Calculated properties

* MnFeCo3Ni3 (C2/m), on the lattice of MnFePd3Ni3: DFT (r2SCAN) net moment 1.8 μB/atom
* cubic plutonium monoselenide (Pm-3m): PBEsol+SOC net moment 2.8 μB/atom
* monoclinic Zr5CrN6 (C2/m): HSEsol (remark: not the ground state) net moment 0.2 μB/atom
* tetragonal Sc5HfMn4 (P4/mmm): vdW-DF-cx net moment 1.2 μB/atom
* cubic LuNi7O12 (Im-3): hybrid DFT (HSE06) net moment 0.3 μB/atom
* GdOCl (P4/nmm), -3% uniaxial strain along [001]: DFT (PBEsol) net moment 2.3 μB/atom
* tetragonal TiAlCo2 (P4/mmm): LAK (remark: doubtful) net moment 0.3 μB/atom; vs observed: TiAlCo2 (L2_1, Fm-3m): saturation moment per atom 0.175 μB
* orthorhombic Ni2Cu3 (Immm), +2% biaxial strain in (100), no Poisson relaxation: DFT (PBEsol) net moment 0.1 μB/atom